| Crystal | Space group | Functional | Remark | net magnetization [μB per atom] |
|---|---|---|---|---|
| Sr3SnI2 | Immm | r2SCAN meta-GGA | - | 0.00 |
| erbium oxyselenide (Er2O2Se) | P-3m1 | HSE06 hybrid DFT | 4f moments left out | 0.00 |